Computed values

CoSc3N (Pm-3m) by DFT-PBEsol → formation energy -0.77 eV per atom